## rearranged form of amorphous InGaZnO4 with OH, recoil ejection of H from the surface, kick along the outward normal to the H atom, which has 1 H-O bond to the surface and is outermost, 1.16 nm² cell at 0 K
r2SCAN molecular dynamics results
remark: not checked against measurements; a learned potential made the glass
residual outward E_k of escaped H (est., E_recoil = 6.049 eV): 0.10 eV
residual outward E_k of escaped H (est., E_recoil = 7.474 eV): 1.84 eV